Calculated properties

LDA run on LiAgRuH6 (P-6m2) finished: density of states within about 0.2 eV of the Fermi level = 0.309 states/eV per atom
PET-MAD-S 1.6 (machine-learned potential) run on Ga2Al2PBi3 (P3m1) (remark: without LO-TO splitting) finished: highest zone-center phonon = 396 cm⁻¹